Computed values

When an additional tin atom in the amorphous WN matrix (geometry-optimized from the largest cavities, site average) is calculated with PBEsol on r²SCAN geometries (remark: the same calculation in r2SCAN missed its lab check; a learned potential made the glass; other atoms move most in some hops; an estimate, as the glass settled further at some sites; the glass settled further at some sites; single hops understate the barrier to diffusion), the E_sol at the saddle point of the easiest hop, referenced to bulk Sn is 3.30 eV.
We ran RPBE on r²SCAN geometries on an additional gold atom in the amorphous Ni50Ta50 matrix (geometry-optimized from the largest cavities, site average) (remark: not checked against measurements; a learned potential made the glass; other atoms move most in some hops) and found that its E_sol at the saddle point of the easiest hop, referenced to bulk Au is 2.59 eV.
We ran RPBE on r²SCAN geometries on an additional palladium atom in the amorphous W36Si14N50 matrix (geometry-optimized from the largest cavities, site average) (remark: the same calculation in r2SCAN missed its lab check; a learned potential made the glass; an estimate, as the glass settled further at some sites; single hops understate the barrier to diffusion) and found that its E_sol at the saddle point of the easiest hop, referenced to bulk Pd is 1.62 eV.